r²SCAN on r²SCAN+rVV10 geometries predicts that a surface Rh atom (bonded to 9 Rh, and to C and Co of the adsorbate; 0.1 Å above the adsorbate-free surface's top heavy atom) beside the adsorbed product of the step CoCp(CO)2 → Co(C5H5)(CO)* + CO* on bare Rh(111) (coverage 1.01 per nm²) (remark: the product may have lower forms) has a Bader charge of Rh (ground state) of 0.00 e and a Bader charge of Rh (with the core hole, counting its charge) of -0.12 e.